AlLuO6W [P312, #149] was studied in GGA-PBEsol, where its theoretical E_g (direct) equals 3.049 eV.

Within r²SCAN, As2GaIn3P2 [Amm2, #38] is found to have a theoretical E_g (direct) of 0.446 eV.

Measurements on unstrained CdS (wurtzite, P63mc) find a band gap of 2.42 eV (at Γ). CdS [R3m] (+2.25% biaxial strain in the (0001) plane) was studied in DD-RSH-CAM, where its theoretical E_g (direct) equals 2.535 eV.

Ag4OSe [P4mm, #99] was studied in SCAN+rVV10, where its theoretical E_g (direct) equals 0.884 eV.

Within r²SCAN+rVV10, ZrTiSnSe6 [P3m1] is found to have a theoretical E_g (direct) of 0.439 eV.

S2Se4Zr3 [P-3m1, #164] ((0001) biaxial strain, ε = -2%) was studied in HISS, where its theoretical E_g (direct) equals 1.725 eV.

Within r²SCANh, LiS3V [Cm, #8] is found to have a theoretical E_g (direct) of 1.963 eV.

CuScSe2 [Pnma, #62] was studied in TPSSh, where its theoretical E_g (direct) equals 1.730 eV.